DFT results

ZrMoTe4 in P-6m2 was studied in rVV10, where its electronic density of states near the Fermi level (within about 0.2 eV) equals 0.293 states/eV per atom. PtPdTe₂ in Pmmm (-1.5% uniaxial strain along [001]) was studied in WC, where its electronic density of states near the Fermi level (within about 0.2 eV) equals 0.160 states/eV per atom and its mean magnitude of the group velocity on the Fermi surface equals 6.053 10⁵ m/s. ScP in Fm-3m (on the lattice of ScAs) was studied in GGA-PBEsol, where its electronic density of states near the Fermi level (within about 0.2 eV) equals 0.131 states/eV per atom. Within GGA-PBEsol, WReSe2Te2 in P-6m2 is found to have an electronic density of states near the Fermi level (within about 0.2 eV) of 0.468 states/eV per atom and a highest spin moment of any atom of 0.000 Bohr magnetons. NiAs-type NiS was studied in GGA-PBEsol, where its electronic density of states near the Fermi level (within about 0.2 eV) equals 0.626 states/eV per atom and its mean magnitude of the group velocity on the Fermi surface equals 3.694 10⁵ m/s. Within GGA-PBEsol, TaWMo2N4 in P3m1 (-1.5% uniaxial strain along [0001]) is found to have an electronic density of states near the Fermi level (within about 0.2 eV) of 0.345 states/eV per atom, an energy relative to the unstrained structure of 5.236 meV/atom and a uniaxial normal stress (compression negative) of -10.46 GPa. Within vdW-DF-C09, a two-dimensional structure of TiWSe₄ is found to have an electronic density of states near the Fermi level (within about 0.2 eV) of 0.520 states/eV per atom. Within TPSS, SnSSe in R3m is found to have an electronic density of states near the Fermi level (within about 0.2 eV) of 0.310 states/eV per atom and a mean magnitude of the group velocity on the Fermi surface of 5.538 10⁵ m/s.